Simulation summary

ZrO2 (zirconium oxide) (space group P4_2/nmc), (100) slab, 3.6 Å film by GGA-PBEsol -> conduction band minimum below the vacuum level 2.64 eV [expt.: ZrO2 (phase not stated): electron affinity 2.5 eV]
Pb6S5Se (100) (space group C2/m), 19.2 Å film by HSE06 hybrid DFT -> ionization energy 4.72 eV
Co (cobalt metal) (space group Fm-3m), Pt at a substitutional site, 1 in 27 by GGA-PBE -> a 3.541 angstrom, mean dopant-site bond length (CN = 12) 2.553 angstrom, change in cell volume per atom 1.988 %
InAl2Sb2As (space group P3m1), Sn substitutional on Sb (next to 4 Al), 1 in 8 by PW91 -> theoretical electronic gap between occupied and empty levels 0.000 eV
HfZrTi2S8 (space group P2) by GGA-PBE (remark: doubtful) -> effective mass of electrons 0.76 m_e
Cd2AsCl (11-20) (space group P3m1), 4.4 Å film by HSE06 hybrid DFT -> ionization energy 5.96 eV
Ag4WO4 (001) (space group I4/mmm), 7.3 Å film by revTPSS -> ionization energy 4.95 eV
HfZr2N3 (10-10) (space group P-3m1), 11.1 Å film by MACE-MPA-0 (machine-learned potential) -> E_surf 2.31 J/m2